Simulation summary

When a near-interface Si dangling bond backed by three Si, SiO₂ on Si(001) (0.7 Å into the Si from interface 2, total charge +1, reaction: Si-H → bare Si + H on a nearby anion) is calculated with HISS (remark: one path at one site in one model; the same calculation in HSE06 missed its lab check), the reverse activation energy is 0.60 eV.
We ran HSE06-D3(BJ)//r2SCAN+rVV10 on the reaction O-H* + O-Sn(NMe2)3* → (O)2Sn(NMe2)2* + HNMe2 (later ligand exchange; following O-H* + Sn(NMe2)4 → O-Sn(NMe2)3* + HNMe2; the grafted Sn is bonded to one O of the surface) on low-cristobalite SiO₂(101) carrying 4.9 single (Q³) SiOH groups per 100 Å² (lateral cell size 1.63 nm²) (remark: r2SCAN+rVV10 missed its lab check on barriers; a higher saddle may lie on the way; the saddle covers only a later part of the step; the saddle covers only part of the step) and found that its reverse barrier from the adsorbed products is 0.33 eV.
When V_O near the a-SiO₂/β-Ga₂O₃(-201) interface (6.1 Å into the β-Ga2O3 from interface 1, total charge 0, reaction: the O vacancy + H2 → 2 H on its cations) is calculated with r2SCAN+rVV10 (remark: one path at one site in one model; the H2 is bound to the site; not checked against measurements), the reverse activation energy is 1.62 eV.
When the etch step (*Ge)GeF3 + HF(g) + NH3(g) → *GeH + GeF4(g) + NH3(g) (HF breaking the last Ge-Ge back bond, with NH3 as the proton's relay; once the site has reacted with 2 HF) on (2×1)-reconstructed Ge(100) surface with each dimer atom capped by a single H (1.28 nm² slab model) is calculated with r2SCAN+rVV10 (remark: this method missed its lab check on barriers; a higher saddle may lie on the way; may include the relief of strain in an etched pit; the saddle covers only part of the step), the energy barrier for the reverse reaction, starting from an intermediate is 0.53 eV.
We ran HSE06-D3(BJ)//r2SCAN+rVV10 on the etch step (*Si)SiI3 + I2(g) → *SiI + SiI4(g) (I2 breaking the last Si-Si back bond; once the site has reacted with 2 HI) on Si(111), with one H on each top Si atom (1.15 nm² cell) (remark: r2SCAN+rVV10 missed its lab check on barriers; a higher saddle may lie on the way; a lower path may exist; may include the relief of strain in an etched pit; other bonds change too; the etchant has already bound at the start; the saddle covers only part of the step; the saddle may be that of another motion) and found that its energy barrier for the reverse reaction, starting from an intermediate is 2.66 eV.
We ran HSE06-D3(BJ)//r2SCAN+rVV10 on the etch step (*N)GeF3 + HF(g) → *NH + GeF4(g) (HF breaking the last Ge-N back bond; once the site has reacted with 2 HF; Ge in place of the reacting Si atom; the site also has a dative bond to *NH; the site also has a dative bond to *NH2) on β-Si₃N₄(0001) (NH₂: 6.0 nm⁻², NH: 6.0 nm⁻²) (1.50 nm² slab model) (remark: r2SCAN+rVV10 missed its lab check on barriers; a higher saddle may lie on the way; other bonds change too; the by-product is still bonded; the reference surface relaxed to a lower form) and found that its reverse barrier from the adsorbed products is 1.87 eV.
When O vacancy close to the Al₀.₂₅Ga₀.₇₅N(0001)/Al₂O₃ interface (2.7 Å into the amorphous Al2O3 from interface 1, the Ga face, (0001), of Al0.25Ga0.75N against Al2O3, total charge +2, reaction: H in the O vacancy + H on a nearby anion → the vacancy + H2) is calculated with r²SCAN (remark: one path at one site in one model; the products have a lower arrangement; not checked against measurements), the reverse activation energy is 0.57 eV and the total-energy change from initial to final state is 0.52 eV.
We ran rev-vdW-DF2//r2SCAN+rVV10 on the reaction Mg(C5H5)2(g) + H* → MgC5H5* + C5H6(g) (exchange with a surface group; the molecule's C atom bonds to the surface group's H atom, and the rest of the molecule stays on the surface) at a surface N adatom on H-covered InN(0001)-2×2 with N adatoms (1.30 nm² cell) (remark: not checked against measurements; a barrierless path may exist; a higher saddle may lie on the way; the saddle covers only a later part of the step; the saddle covers only part of the step) and found that its reverse barrier from the adsorbed products is 0.35 eV.
We ran rev-vdW-DF2//r2SCAN+rVV10 on the reaction H* + H* → H2(g) (recombinative desorption) at two neighbouring top atoms (Ga-H and Ga-H) on H-covered GaN(0001), with one Mg atom in the nearest like top site that isn't bonded to the site (3/4 ML H, 1.05 nm² supercell) (remark: r2SCAN+rVV10 missed its lab check on barriers; a higher saddle may lie on the way; other bonds change too; the saddle covers only a later part of the step; the saddle covers only part of the step; the surface rearranged as it relaxed) and found that its reverse barrier from the adsorbed products is 0.79 eV.
When the etch step *Al + *OH + HF(g) + HF(g) → *Al-F + HF(g) + H2O(g) (HF turning OH into H2O, with a second HF as the proton's relay) on surface-hydroxylated α-Al₂O₃(0001) with 15.3 OH_br per nm² (A = 1.37 nm² per surface cell) is calculated with r2SCAN+rVV10 (remark: not checked against measurements; a barrierless path may exist; a higher saddle may lie on the way; a lower path may exist; a surface atom is also pulled from its site; the saddle covers only a later part of the step; the saddle covers only part of the step), the reverse barrier from the adsorbed products is 0.56 eV.
When a N3≡Ga• dangling bond near the SiO₂/GaN(1-100) interface (0.7 Å into the GaN from interface 2, total charge 0, reaction: Ga• + H2O → Ga-OH + H) is calculated with r2SCAN+rVV10 (remark: one path at one site in one model; a doubtful saddle; no saddle lies above both ends; not checked against measurements), the reverse activation energy is 0.00 eV.
When a Ga dangling bond back-bonded to three N atoms near the interface of Si₃N₄ on the polar faces of Al₀.₂₅Ga₀.₇₅N (0.6 Å into the Al0.25Ga0.75N from interface 1, the metal face, (0001), of Al0.25Ga0.75N against Si3N4, total charge 0, reaction: Ga-H → bare Ga + H on a nearby anion) is calculated with r²SCAN (remark: one path at one site in one model; a route with other bond changes is lower; the products have a lower arrangement; not checked against measurements), the reverse activation energy is 0.83 eV.
When the etch step *Ir + *OH + HF(g) → *Ir-F + H2O(g) (HF turning OH into H2O; once the site has reacted with 1 HF) on IrO₂(110) at zero adsorbate coverage (A = 1.20 nm² per surface cell) is calculated with r2SCAN+rVV10 (remark: not checked against measurements; other bonds change too; the saddle covers only part of the step), the reverse barrier from the adsorbed products is 0.12 eV.
When the reaction OH* + HCOOH → O2CH* + H2O (surface group's replacement) on hydroxylated anatase TiO₂(001), OH_t density = 4.7 nm⁻² (t = terminal) (lateral cell area of 1.28 nm²) is calculated with ωB97M-V//r2SCAN+rVV10 (remark: not checked against measurements; a higher saddle may lie on the way; the saddle covers only a later part of the step; the saddle covers only part of the step), the reverse barrier from the adsorbed products is -0.01 eV.
We ran HSE06-D3(BJ)//r2SCAN+rVV10 on the ligand transfer O* + SiF4 → O-SiF3* + F*, which hands F to a top In atom (originally bonded to 5 O) on bare bixbyite In2O3(111) (1.78 nm² cell) (remark: not checked against measurements; a higher saddle may lie on the way; the ligand ends on another atom; the saddle covers only a later part of the step; the saddle covers only part of the step) and found that its reverse activation energy is 0.79 eV.
When the etch step (*C)Si(OH)3 + H2O(g) → *CH + Si(OH)4(g) (H2O breaking the last Si-C back bond; once the site has reacted with 2 H2O) on 4H-SiC(0001) slab whose top-layer Si atoms are each capped with a single H (0.98 nm² slab model) is calculated with HSE06-D3(BJ)//r2SCAN+rVV10 with a ωB97M-V cluster correction (remark: r2SCAN+rVV10 missed its lab check on barriers; may include the relief of strain in an etched pit; on the hexagonally stacked one of this polytype's two terraces), the reverse barrier from the adsorbed products is 4.42 eV.
We ran HISS on a •Si≡O_3 centre near the polar-face 4H-SiC/SiO₂ interface (4.6 Å into the amorphous SiO2 from interface 1, the Si face, (0001), of 4H-SiC against SiO2, total charge 0, reaction: Si• + H2S → Si-SH + H) (remark: one path at one site in one model; an end point may not be fully relaxed; not checked against measurements) and found that its reverse activation energy is 0.16 eV.
When an unbroken Al-O bond near the interface between amorphous Al₂O₃ and SnO(001) (0.4 Å into the amorphous Al2O3 from interface 1, total charge 0, reaction: Al-O + HF → Al-F + H-O) is calculated with HSE06+D3(BJ) (remark: one path at one site in one model; the bonds that change differ from those named; an end point may not be fully relaxed; may include a change elsewhere in the stack; more than one step, with one saddle converged; HSE06 and r2SCAN have different tops; not checked against measurements), the reverse activation energy is 1.16 eV.
We ran HSE06-D3(BJ)//r2SCAN+rVV10 on the reaction Ga(C2H5)3(g) → Ga(C2H5)2* + C2H5* (dissociative adsorption) at two atoms of one trimer (bare As and bare As) on clean GaAs(111)B-2×2 (1.66 nm² cell) (remark: r2SCAN+rVV10 missed its lab check on barriers; other bonds change too) and found that its reverse activation energy is 0.88 eV.
We ran HSE on a Ge dangling bond (backed by two Ge and one Si) near the interface of SiO2 on relaxed Si0.25Ge0.75(001) (0.5 Å into the Si0.25Ge0.75 from interface 2, total charge 0, reaction: Ge-H + H2O → Ge-OH + H2) (remark: one path at one site in one model; the products have a lower arrangement; not checked against measurements) and found that its reverse activation energy is 0.95 eV and its total-energy change from initial to final state is 1.04 eV.